Calculated properties

Formula; Space group; System; Theory; Remark; Result
Fe3N; P6322; -; PET-OMat-S (machine-learned potential); -; lowest q = 0 optical phonon frequency ν_opt (minus sign if imaginary) 133.9 cm-1
SiGe; P6₃mc; -; DFT-PBEsol; -; lowest q = 0 optical phonon frequency ν_opt (minus sign if imaginary) 40.57 cm-1
CoAsO4; C2/m; +2.4% biaxial strain in the (100) plane; HSE06+D3(BJ); -; lowest q = 0 optical phonon frequency ν_opt (minus sign if imaginary) 240.2 cm-1
rock salt calcium oxide; Fm3̄m; uniaxially strained by +3% along [110], zero transverse strain; DFT-r2SCAN; -; lowest q = 0 optical phonon frequency ν_opt (minus sign if imaginary) 255.4 cm-1
ZnAg₂SiO₄; Pc; under uniaxial strain of +1% in the [001] direction; DFT-HSE06; -; lowest q = 0 optical phonon frequency ν_opt (minus sign if imaginary) 45.85 cm-1
ZnIn₂Zr; I4/mmm; -; DFT-PBEsol; -; "lowest q = 0 optical phonon frequency ν_opt (minus sign if imaginary) 70.93 cm-1; phonon-induced electrical resistivity parallel to the basal plane at 300 K 29.71 μΩ·cm; c-axis electron-phonon resistivity at 300 K 27.40 μΩ·cm; λe-ph 0.508; electron mean free path at 300 K 4.358 nm"
Al2CO; P-4m2; +2% biaxial strain in the (001) plane; DFT-r2SCAN; -; "lowest q = 0 optical phonon frequency ν_opt (minus sign if imaginary) 315.7 cm-1; average lattice thermal conductivity at 300 K 46.57 W/(m·K); basal-plane (⊥ c) lattice thermal conductivity at T = 300 K 53.68 W/(m·K); phonon thermal conductivity along the c-axis at 300 K 32.35 W/(m·K); average lattice thermal conductivity of the isotopically pure crystal at 300 K 46.66 W/(m·K)"
Rb2SnZn2Te4; C2/m; -; PET-OMAD-S (machine-learned potential); -; lowest q = 0 optical phonon frequency ν_opt (minus sign if imaginary) 38.53 cm-1
Al₃ZnCa₃Ge₂; P6̄2m; -; PET-OMat-S (machine-learned potential); -; lowest q = 0 optical phonon frequency ν_opt (minus sign if imaginary) 113.1 cm-1
monoclinic copper germanium sulfide; Cc; -; PET-OMat-S (machine-learned potential); -; lowest q = 0 optical phonon frequency ν_opt (minus sign if imaginary) 59.56 cm-1
PtK₂S₂; Cmc2₁; 3 GPa; DFT-r2SCAN; -; "lowest q = 0 optical phonon frequency ν_opt (minus sign if imaginary) 23.88 cm-1; mean electronic dielectric constant ε∞ 4.982; directionally averaged long-wavelength refractive index 2.232"
trigonal selenium; P3₁21; -; rev-vdW-DF2; -; lowest q = 0 optical phonon frequency ν_opt (minus sign if imaginary) 114.3 cm-1
Pd₂ReTi₃; P4/mmm; -; PET-OMat-S (machine-learned potential); -; lowest q = 0 optical phonon frequency ν_opt (minus sign if imaginary) 74.15 cm-1
Pd₂ZrCa; P4/mmm; -; DFT-HSE06; -; lowest q = 0 optical phonon frequency ν_opt (minus sign if imaginary) 89.24 cm-1
CdCa₄Ba; P4/mmm; -3% biaxial strain parallel to (001); PET-OMAD-S (machine-learned potential); -; lowest q = 0 optical phonon frequency ν_opt (minus sign if imaginary) 33.60 cm-1
ZrLaMg₆; P4/mmm; -; DFT-PBEsol; -; "lowest q = 0 optical phonon frequency ν_opt (minus sign if imaginary) 49.37 cm-1; phonon-induced electrical resistivity parallel to the basal plane at 300 K 37.07 μΩ·cm; c-axis electron-phonon resistivity at 300 K 33.78 μΩ·cm; λe-ph 0.390; electron mean free path at 300 K 5.386 nm"
TiSiC2; P63mc; -; DFT-r2SCAN; -; "lowest q = 0 optical phonon frequency ν_opt (minus sign if imaginary) 107.1 cm-1; average lattice thermal conductivity at 300 K 86.42 W/(m·K); basal-plane (⊥ c) lattice thermal conductivity at T = 300 K 102.3 W/(m·K); phonon thermal conductivity along the c-axis at 300 K 54.67 W/(m·K); average lattice thermal conductivity of the isotopically pure crystal at 300 K 93.13 W/(m·K)"
trigonal Ge₂Bi₂Te₅; -; -; DFT (LDA); -; lowest q = 0 optical phonon frequency ν_opt (minus sign if imaginary) -25.78 cm-1
AlGa₃As₂Sb₂; P3m1; -3% biaxial strain parallel to (112̄0); DFT-PBEsol; -; lowest q = 0 optical phonon frequency ν_opt (minus sign if imaginary) 29.94 cm-1
Au₆PdCd; I4/mmm; -; PET-MAD-S 1.6 (machine-learned potential); -; lowest q = 0 optical phonon frequency ν_opt (minus sign if imaginary) 52.33 cm-1
Ag₃AsSe₄; P4̄3m; (111) biaxial strain, ε∥ = -2.4%, ε⊥ = 0; DFT-r2SCAN; -; lowest q = 0 optical phonon frequency ν_opt (minus sign if imaginary) -28.11 cm-1
Ca₂Ba₂P₂O; I4/mmm; -; DFT-PBEsol; -; "lowest q = 0 optical phonon frequency ν_opt (minus sign if imaginary) 71.21 cm-1; average lattice thermal conductivity at 300 K 3.883 W/(m·K); basal-plane (⊥ c) lattice thermal conductivity at T = 300 K 4.630 W/(m·K); phonon thermal conductivity along the c-axis at 300 K 2.390 W/(m·K); average lattice thermal conductivity of the isotopically pure crystal at 300 K 3.910 W/(m·K)"
Cu₂CaSiO₄; I4̄2m; -; DFT-HSE06; doubtful: it relaxed to a cell whose proportions differ from the given one's by over 8%; lowest q = 0 optical phonon frequency ν_opt (minus sign if imaginary) 66.28 cm-1
TiV2MoO6; R3; -2.4% biaxial strain in the (11-20) plane; DFT-r2SCAN; doubtful: the cells may be in different spin or electronic states, so their differences needn't come from the stated change; lowest q = 0 optical phonon frequency ν_opt (minus sign if imaginary) 154.7 cm-1